low-density amorphous InGaZnO4 (5.24 g/cm³), Ga atom (bonded to 4 O; 3.57 Å from the defect) at an O vacancy holding one H (charge +1; as H on metal; the missing O was bonded to 1 Ga and 2 Zn; nearest metals Ga at 1.6 Å, Zn at 2.0 Å, Zn at 2.1 Å, Zn at 3.4 Å and Ga at 3.6 Å) | HSE06 on r²SCAN geometries (remark: such values missed their lab check; a learned potential made the glass; the sign means little, as η is near 1) | ⁷¹Ga quadrupole coupling constant (C_Q): -23.1 MHz